Simulation summary

MACE-MPA-0+D3(BJ) (machine-learned potential) predicts that beta-Si3N4 has a lowest optical-branch frequency at the BZ center (negative for an imaginary mode) of 173.4 cm^-1.
When unstrained WS2 (2H, P63/mmc) is measured, the band gap is 1.35 eV (single crystal, 300 K, indirect, optical absorption). GW (G0W0 from LDA) gives WS2 [#194] (biaxially strained by +3% in the (0001) plane, cell otherwise fixed) a theoretical electronic band gap of 1.16 eV.
MACE-MPA-0 (machine-learned potential) predicts that Mg10AlAs [#38] (remark: without LO-TO splitting) has an ω_max(Γ) of 232 cm^-1.
r2SCAN gives Bi2Sc2Se3Te3 [Cm] a theoretical E_g^dir of 0.632 eV.
PBEsol predicts that MgGa2S2Se2 [C2] (+0.75% biaxial strain in the (001) plane) has a harmonic mean of the directional hole effective masses of 0.546 mₑ, a total energy per atom referenced to zero strain of 0.539 meV/atom and a mean in-plane stress (negative in compression) of 0.585 GPa.
As measured, unstrained ZnSe0.5Te0.5 (alloy, F-43m) has a band gap of 2.3 eV. r2SCAN predicts that ordered ZnSe0.5Te0.5 [#21] (lattice parameters set to Mn2SeTe values) has a theoretical electronic band gap of 1.41 eV.
PBEsol gives K2AgMnF6 [Fm-3m] an average volume per atom of 15.3 Å3/atom.
PBE gives HfZr2TiO8 [#21] a theoretical E_g^dir of 3.058 eV.
GW (G0W0 from PBE) predicts that ordered AlP0.75As0.25 [#38] (+1.2% [010] uniaxial strain) has a theoretical E_g^dir of 2.099 eV.
PET-OMAD-S (machine-learned potential) gives ordered Sn0.375Si0.125Ge0.5 [#38] (+0.8% [001] uniaxial strain) an average volume per atom of 26.7 Å3/atom.
PET-OMat-S (machine-learned potential) gives LaFeAl2O6 [#121] (remark: not the ground state) a lowest optical-branch frequency at the BZ center (negative for an imaginary mode) of -219.8 cm^-1.
PBEsol predicts that alpha-rhombohedral B (+1.5% [1-100] uniaxial strain) (remark: without LO-TO splitting) has an ω_max(Γ) of 1176 cm^-1.
PBEsol gives perovskite CsCaF3 ([110], [001] shear strain component = +1.12%) a theoretical E_g^dir of 7.057 eV.
PBE predicts that CoCu3 [#187] has an average volume per atom of 11.6 Å3/atom.
revPBE predicts that alpha-NaAlO2 (under uniaxial strain of +1% in the [1-100] direction, other dimensions fixed) (remark: doubtful) has a harmonic mean of the directional hole effective masses of 2.422 mₑ.
PBEsol predicts that Nb3CN2 [Immm] has an electronic DOS in a window of about ±0.2 eV centered on the Fermi energy of 0.429 states/eV per atom.
HSE06 predicts that a sheet of PbSnAs2 (remark: doubtful) has a valence band maximum below the vacuum level of 4.58 eV.
PBE+U predicts that La3YV4O16 [#21] has a lattice parameter a of 6.543 Å, a length of lattice vector b of 10.51 Å and a cell length c of 10.57 Å.
Experiment gives YF3 (Pnma) a density of 5.069 g/cm³. PBE gives YF3 [Fm-3m] a ρ of 5.593 g/cm³, a mean NN distance of 2.414 Å, a lattice parameter a of 5.575 Å and a mean bond length between the Y site and its 8 nearest neighbours of 2.414 Å.
vdW-DF-C09 predicts that InSb3Te6 [R3m] has an average volume per atom of 32.0 Å3/atom.
PET-MAD-S 1.6 (machine-learned potential) predicts that ordered Hf0.5Zr0.5N [#187] (-2% [0001] uniaxial strain) has an average volume per atom of 11.6 Å3/atom.
r2SCAN+D3(BJ) predicts that InGaAl2N4 [#111] has a static dielectric constant κ of 9.4.
Measurements on PbF2 (phase not stated) find a band gap of 5.8 eV (300 K). r2SCAN gives PbF2 [#92] a theoretical electronic band gap of 4.72 eV.
PBE gives LuInGa2O6 [#164] (lattice parameters set to ScInGa2O6 values) a theoretical E_g^dir of 1.984 eV.
r2SCAN+rVV10 gives ordered WS0.75Se1.25 [#8] (Cm-type order, 40% pairs of dissimilar atoms) (remark: doubtful: it includes the strain energy of another functional's geometry) a total energy with respect to the Cm configuration with 50% unlike-atom pairs of 3.250 meV/atom.
SevenNet-l3i5 (machine-learned potential) predicts that RbAlSiO4 [#173] has an elastic modulus C44 of 33.95 GPa, a ν_H of 0.237, a speed of sound (longitudinal, polycrystalline) of 6.072 km s⁻¹, a polycrystalline shear wave velocity of 3.566 km s⁻¹ and a θ_D^el of 470.3 K.
PBEsol predicts that TiTaHfAl9 [#42] (remark: doubtful: it includes the strain energy of another functional's geometry) has a formation energy per atom of -0.37 eV per atom.
r2SCAN gives antiperovskite Sr3SnO [Pm-3m] a formation energy per atom of -1.70 eV per atom.
r2SCAN predicts that Sn3Ge4Te7 [#12] ((010)-plane biaxial strain: +3%) has a maximum first-shell bond length around germanium of 3.483 Å and an out-of-plane strain normal to (010) of -1.331 %.
PBEsol gives HfTiVN3 [P-3m1] (P-3m1 order with 0% unlike pairs) an average volume per atom of 9.7 Å3/atom.
PET-OMAD-S (machine-learned potential) gives ilmenite-type LiAsO3 [R-3] (-1.6% biaxial strain in the (0001) plane) a total energy per atom referenced to zero strain of 6.427 meV/atom and a mean in-plane stress (negative in compression) of -6.727 GPa.
HSE06 predicts that PbSnSSe [P-6m2] (at 0.5 GPa) has a theoretical electronic band gap of 0.48 eV.